Calculations on ordered In0.5Ga0.5P0.5As0.5(1 0 0) in No. 25 (t_film = 10.1 Å) with PBEsol yield an electron affinity (EA) of 4.26 eV.

Calculations on a neutral missing Cu atom in a sheet of CuGeO3 (copper metagermanate) (30-atom simulation cell) with HSE06 (remark: not the ground state) yield an electron affinity (EA) of 6.83 eV.

Calculations on a neutral missing Te atom in a sheet of ordered InTe0.5S0.5 (36-atom simulation cell) with TASK (remark: doubtful) yield an electron affinity (EA) of 4.66 eV.

Calculations on a sheet of MoO2Cl2 in Cc (1 layer) with r²SCAN+rVV10 yield an electron affinity (EA) of 5.91 eV.

Calculations on the (100) surface of Ba2TbNbO6 in I4/m (8.9 Å film) with HSE06 yield an electron affinity (EA) of 2.00 eV.

With rVV10, we obtain for a freestanding sheet of ZrSHBr in No. 160 (2L) (remark: doubtful) an electron affinity (EA) of 6.16 eV.

Calculations on KNaPH(11-20) in No. 156 (t_film = 9.9 Å) with LDA yield an electron affinity (EA) of 2.50 eV.

Calculations on the (100) surface of Ba2CdSb2 in Cmc21 (4.9 Å film) with PBEsol yield an electron affinity (EA) of 1.57 eV.